Simulation summary

Q: What does DFT-r2SCAN give for orthorhombic Pt4NiTa (Cmmm, #65)?
A: The E_form is -0.56 eV/atom.

Q: What does DFT-HSE06 give for trigonal PdCu2Rb3Br9 (P-3m1, #164)?
A: The theoretical Eg is 0.00 eV.

Q: What does DFT-r2SCAN give for La4IrCu3 (Pmm2)?
A: The 5d-projected local density of states at the Fermi level per eV per lanthanum atom is 1.04, the 4f-projected local density of states at the Fermi level per eV per lanthanum atom is 0.099, the 5d-projected local density of states at the Fermi level per eV per iridium atom is 0.25 and the 3d-projected local density of states at the Fermi level per eV per copper atom is 0.075.

Q: What does DFT-r2SCAN give for orthorhombic Pd2YCaSi4 (Amm2, #38)?
A: The real relative permittivity (n² − k²) at 633 nm is 0.77 and the Im(ε) at 633 nm is 12.

Task: estimate the DFT-r2SCAN result for Cu2O(AsO4) (Pnnm).
Answer: average atomic basin volume of copper from Bader analysis 9.2 Å3, average atomic basin volume of arsenic from Bader analysis 7.8 Å3 and average atomic basin volume of oxygen from Bader analysis 14.1 Å3

Task: estimate the DFT-r2SCAN result for orthorhombic YGe (Pnma, #62).
Answer: real relative permittivity (n² − k²) at 633 nm 9.6 and Im(ε) at 633 nm 13

Task: estimate the r²SCAN+rVV10 result for monoclinic Si3CCl7 (C2/c, #15).
Answer: shortest Si–C bond length 1.85 Å and shortest Si–Cl bond length 2.02 Å

Task: estimate the DFT-r2SCAN result for tetragonal FeLaBC (P4/nmm, #129).
Answer: mean net atomic charge of La from Bader analysis 1.66 e, mean net atomic charge of Fe from Bader analysis 0.29 e, mean net atomic charge of B from Bader analysis 0.17 e and mean net atomic charge of C from Bader analysis -2.12 e